First-principles data

MnCrO4 (I41md) by r2SCAN+rVV10 → ρ_calc 5.12 g/cm^3, E_compound − E_competing phases 16 meV/atom, cohesive energy 5.24 eV per atom, density of states at the Fermi level 0.14 per eV per atom
gamma-lithium metaborate by DFT (r2SCAN) → ρ_calc 2.90 g/cm^3, E_compound − E_competing phases -25 meV/atom, cohesive energy 5.92 eV per atom; vs observed: LiBO2 (P21/c): density = 2.18 g/cm³